According to r²SCAN, MoIr3 (P6_3/mmc) has a bulk elastic modulus of 366 GPa.
At the DD-r2SCANH with spin-orbit coupling level, NbI2Cl2 (Immm) shows a computed band gap of 2.17 eV.
At the PET-OMat, quasi-harmonic to first order (on a structure that the potential relaxed and DFT didn't) level, FeRuO4 (Cmmm) shows an average linear thermal expansion coefficient at 300 K (machine-learning potential) of 6.3 ×10⁻⁶ K⁻¹, a MLIP-predicted mean CLTE, 300 K to 1000 K of 7.9 ×10⁻⁶ K⁻¹, a mean Grüneisen constant at 300 K using a machine-learned force field of 1.14, a lattice thermal expansion coefficient (1/a)(da/dT) at 300 K with an ML potential of 16.3 ×10⁻⁶ K⁻¹, a linear thermal expansivity parallel to b at T = 300 K (machine-learned force field) of 6.7 ×10⁻⁶ K⁻¹ and a linear thermal expansion coefficient αc at 300 K calculated with a machine learning interatomic potential of -3.9 ×10⁻⁶ K⁻¹.
At the r²SCAN level, TlMn2Cl6 (Pc) shows a maximum local magnetic moment of 4.09 μB, a saturation magnetization of 0.46 T, a Fermi-level spin polarization magnitude of 100 % and an energy change from FM to the most stable non-FM ordering of 33 meV per magnetic atom.